Calculated properties

RbTl(SO4)2 in R32 by r2SCAN meta-GGA -> energy above hull (E_hull) 13 meV/atom, atomization energy per atom 4.12 eV per atom, theoretical density 4.46 g/cc, formation energy per atom including spin-orbit coupling -1.489 eV per atom
CsKMnI4 in P21/m by r2SCAN+U+rVV10 -> energy above hull (E_hull) 20 meV/atom, theoretical density 3.94 g/cc, formation energy per atom including spin-orbit coupling -1.347 eV per atom